Crystal & Case & Theory & Remark & Result \\
\hline
hydroxylated α-cristobalite SiO$_{2}$(101) with 4.9 single silanols per nm² & reaction O-Sb(OEt)2* + H2O → O-Sb(OH)(OEt)* + EtOH (co-reactant's ligand exchange; following O-H* + Sb(OEt)3 → O-Sb(OEt)2* + EtOH; the grafted Sb is bonded to one O of the surface), 1.63 nm² cell & r2SCAN+rVV10 & - & zero-point energy correction to the activation energy from the adsorbed state -0.08 eV; difference in zero-point energy between the transition state and the separated reactants 0.03 eV; ΔZPE_ads before reaction 0.11 eV; zero-point vibrational contribution to the energy of reaction, from isolated reactants to isolated products 0.04 eV \\
Ge(001) 2×1 surface without co-adsorbates & reaction F* + H* → HF(g) (recombinative desorption) at neighbouring atoms of two dimers in one row (Ge-F and Ge-H), 2.56 nm² cell & r2SCAN+rVV10 & - & zero-point vibrational energy correction to the barrier height -0.09 eV; ZPE correction to the reaction energy, with separated products as the final state -0.01 eV \\
(0001)-oriented beta-Si$_{3}$N$_{4}$ with surface concentrations of 6.0 NH$_{2}$/nm2 and 6.0 NH/nm2 & reaction N-InMe2* + N2H4 → N-InMe(NHNH2)* + CH4 (co-reactant's ligand exchange; following N-H* + InMe3 → N-InMe2* + CH4; the grafted In is bonded to one N and two NH2 of the surface), 1.50 nm² cell & r2SCAN+rVV10 & other bonds change too & zero-point energy correction to the activation barrier from the adsorbed state -0.15 eV \\